Computed values

[r²SCAN] hexagonal Hf6AuSn2 [P-62m, no. 189]: permittivity at 633 nm (ε1) = -0.20, permittivity at 633 nm (ε2) = 23
[r2SCAN+rVV10] trigonal TlPbSCl [P3m1, no. 156]: nearest neighbours (Pb–S) = 2.83 Å, nearest neighbours (Pb–Cl) = 3.16 Å, nearest neighbours (Tl–Cl) = 3.20 Å
[r²SCAN] CeHfTi2O8 [I-4]: formation energy = -3.5 eV/atom
[r2SCAN+U] tetragonal Tl2NpI2Cl4 [I4/mmm, no. 139]: sizes of spin moments (with spin-orbit coupling, Np) = 2.74 μB
[r²SCAN] hexagonal La2O2(CN2) [P6_3/mmc, no. 194]: electrons per atom (filled shells, La 5d) = 1.2, band centre from the valence band top (filled shells, La 5d) = -2.33 eV, electrons per atom (filled shells, La 4f) = 0.2, band centre from the valence band top (filled shells, La 4f) = -1.37 eV, electrons per atom (filled shells, C 2p) = 1.9, band centre from the valence band top (filled shells, C 2p) = -4.30 eV
[r²SCAN] orthorhombic Mg14SiBi [Amm2, no. 38]: unscreened plasma energy of free electrons = 5.33 eV, least unscreened plasma energy over polarisations = 5.07 eV, lowest plasmon = 11.66 eV, plasmonic quality −ε1/ε2 at 633 nm = 1.8, sunlight absorbed by an opaque piece = 15 %, daylight through a 10 nm film = 19 %
[r²SCAN] orthorhombic Ni12GaB5 [Immm, no. 71]: mean Bader charge (Ni) = 0.05 e, mean Bader charge (Ga) = 0.29 e, mean Bader charge (B) = -0.18 e
[r²SCAN] RaNiIO6 [P312]: magnetisation = 0.085 T